1. a-SiO2 with 4.1 surface OH sites per nm², band of the antisymmetric deformation of CH3 bonded to C (mixed with the scissor of CH2 bonded to C and N; 3 modes per cell) at the reacting site after the step (O)2Hf(NEtMe)2* + H2O → (O)2Hf(NEtMe)(OH)* + HNEtMe (earlier: Hf(NEtMe)4 binds at O-H and loses NEtMe as HNEtMe, then the grafted group loses NEtMe as HNEtMe to another O-H), A_cell = 1.5 nm²: DFT (PBEsol) (remark: such values missed their lab check in r2SCAN+rVV10; one small patch, and a learned potential made the glass; the product may have lower forms) ω_harm (intensity-weighted mean) 1418 cm^-1